Calculated properties

| compound | symmetry | theory | remark | electron-phonon interaction constant lambda | electronic mean free path at T = 300 K [nm] |
|---|---|---|---|---|---|
| Ti3NbAl4 | C2/m, no. 12 | DFT-r2SCAN | - | 0.389 | 6.225 |
| Zr2MoCN | C2, no. 5 | DFT-r2SCAN | doubtful | 0.367 | 3.963 |
| TiVMoCu | F-43m, no. 216 | DFT-r2SCAN | - | 0.681 | 2.322 |
| HfZr3O | Pm-3m | DFT-r2SCAN | - | 0.431 | 5.319 |